Task: estimate the hybrid DFT (HSE06) result for Ga$_{2}$Al$_{5}$IrO$_{12}$ (No. 2) (carriers: electrons).
Answer: electron mass in HSE06, in the lightest direction 0.39 mₑ, electron mass in HSE06, in the heaviest direction 0.45 mₑ, assured density-of-states mass of the electrons in HSE06 0.40 mₑ, complexity factor of the electrons in HSE06 1, assured complexity factor of the electrons in HSE06 1 and least vertical distance from the electrons' band to the next, near its edge, in HSE06 0.83 eV